- OH-terminated α-cristobalite SiO2(101) bearing 4.9 single Si–OH groups per square nanometer, O atom (in Cl3H2HfO2Y; bonded to 2 H and Y) of the adsorbed product of the step Y-O-H* + HfCl4 → Y-O-HfCl3* + HCl (earlier: YCp3 binds at O-H and loses Cp as CpH, then H2O replaces the grafted group's Cp with OH, releasing CpH (twice)), 0.61 nm⁻² coverage: r²SCAN ΔSCF on r²SCAN+rVV10 geometries (remark: its lab check passed, but had no case like this; one OH had gained or lost an atom beforehand, which the equation doesn't show; the product may have lower forms) O 1s binding energy (referenced to the vacuum level of the adsorbate-free surface, calibrated to one measured line) 539.86 eV, O 1s binding energy shift relative to the substrate peak 1.89 eV, initial-state term of ΔE_B(O 1s) relative to the substrate line 0.87 eV, final-state contribution to the O 1s core-level shift relative to the substrate peak 1.02 eV